r²SCAN+rVV10 gives the band of the torsion of OH bonded to Hf (one mode per cell) at the reacting site before the step Hf-O-H* + TiCl4 → Hf-O-TiCl3* + HCl (earlier: HfCl4 binds at O-H and loses Cl as HCl, then H2O replaces the grafted group's Cl with OH, releasing HCl (three times)) on α-cristobalite SiO₂(101) surface with 4.9 single silanol groups per nm² (cell area 1.6 nm²) (remark: less sure, as it couples to atoms that were held) a participation of the named motion in the band of 76 %.